First-principles data

Within HSE, Lu2Y2GaN5 in R-3m (remark: without LO-TO splitting) is found to have a top zone-centre optical mode of 616 cm-1.